Calculated properties

HfAuMg2 (F-43m); DFT-HSE06; mean atomic volume: 19.2 Å³/atom
WPt (No. 51); PET-OMat-S (machine-learned potential); mean atomic volume: 15.6 Å³/atom
KMg2Cd2Bi3 (No. 166); DFT-r2SCAN; mean atomic volume: 32.6 Å³/atom
FePt2 (No. 71); DFT-HSE06 (remark: doubtful: it relaxed to a cell whose proportions differ from the given one's by over 8%); mean atomic volume: 14.6 Å³/atom
Na2Li2ZrO4 (No. 12); DFT-PBEsol; mean atomic volume: 12.0 Å³/atom
AuRhS2 (No. 166); HISS; mean atomic volume: 18.8 Å³/atom
Cs2CdCl2Br2 (I4/mmm); r2SCAN0+SOC; mean atomic volume: 35.7 Å³/atom
BaCa2LaAu (P4/mmm); DFT-PBEsol; mean atomic volume: 39.7 Å³/atom